RPBE//r2SCAN+rVV10 predicts that the reaction GeCl3* + H* → GeCl2* + HCl(g) (elimination from an adsorbed fragment; the group's Cl leaves with the other site's H) at neighbouring atoms of two dimers in one row (Ge-GeCl3 and Ge-H) on otherwise passivated Si(001)-(2×1):H surface (lateral cell size 2.36 nm²) (remark: not checked against measurements) has a reaction energy (to the separated products, at the best site found) of 0.81 eV.

rev-vdW-DF2//r2SCAN+rVV10 predicts that ZrCp(NMe2)3 adsorbed on fluorinated bixbyite In2O3(111), with 3.4 bridging F per nm² (0.56 intact molecules per nm²) (remark: not checked against measurements; a bond of the surface opens) has an adsorption energy (negative if bound) of -2.10 eV.

LAK on r2SCAN geometries predicts that an O atom (bonded to 2 In and 2 Ga; 3.95 Å from the defect) at an O vacancy (charge 0; the missing O was bonded to 1 In and 2 Ga; nearest metals Ga at 1.5 Å, In at 2.1 Å, Ga at 2.1 Å, In at 3.0 Å and In at 3.5 Å) in amorphous In-Ga oxide (In:Ga = 2:1) (remark: such values missed their lab check; a learned potential made the glass) has a quadrupole coupling C_Q of ¹⁷O of -2.24 MHz.

PBEsol on rescaled r2SCAN geometries predicts that an added oxygen atom in amorphous Ru<sub>50</sub>Zr<sub>50</sub> (one simulation cell, top saddle of the lowest-energy percolating diffusion path, with Zr at 2.04 Å, Zr at 2.04 Å and Ru at 2.06 Å, ZPE neglected) (remark: not checked against measurements; for H in metallic glasses such barriers are mostly above the measured ones; a learned potential made the glass) has an activation energy of permeation (per atom, from triplet O2 gas) of -2.63 eV.

DFT-r2SCAN predicts that vacancy-mediated migration of Ti in Al1 Sc1 (space group No. 221) (substituting for Sc, as a complex with a vacant Sc site) (remark: this method missed its lab check; the whole cell distorts, so it may depend on the cell's size) has an activation energy of diffusion at a fixed vacancy concentration of 1.62 eV.

r2SCAN+rVV10 gives the reaction O-H* + Zr(NMe2)4 → O-Zr(NMe2)3* + HNMe2 (first ligand exchange) on a-HfO<sub>2</sub> with 6.7 OH/nm² (lateral cell area of 1.19 nm²) (remark: one patch of a glass that a learned potential made) a zero-point correction to the adsorption energy before reaction of 0.03 eV and a zero-point correction to the reaction energy (from the separated reactants to the separated products) of 0.04 eV.

TASK on r2SCAN geometries gives AlN (space group P63mc) with 1.39% O occupancy of the N sites (6.7×10²⁰ O atoms per cm³) (periodic dopants in the neutral charge state, lattice vectors of the r2SCAN-relaxed undoped host, spin-orbit effects omitted) (remark: not checked against measurements) a dopant scattering potential for electrons (rms matrix element times cell volume, between states 0.42 Å⁻¹ apart and 0.50 eV from the band edge) of 260 eV Å³.

harmonic transition-state theory on RPBE//rev-vdW-DF2 predicts that the reaction Al(CH3CH(CH2)CH3)3I* + ZrI3* → Al(CH3CH(CH2)CH3)2I* + Zr(CH3CH(CH2)CH3)I3* on Al-terminated D023-ZrAl3(110) has a log10 of the backward rate constant in s⁻¹ (300 °C, per site at unit coverages) of -2.2.